bare non-crystalline Al2O3, surface Al atom (bonded to 3 O, and to Cl of the adsorbate; 0.5 Å below the adsorbate-free surface's top heavy atom) beside intact adsorbed AlCl3, adsorbed at a surface density of 0.90 × 10¹⁴ per cm²
functional: HSE06 ΔSCF on r2SCAN+rVV10 geometries
remark: its lab check passed, but had no case like this; one small patch, and a learned potential made the glass; partly dissociated, with a bond stretched by over 18%; a bond of the surface opens
Al 2p3/2 core-level shift with respect to the substrate line: 0.79 eV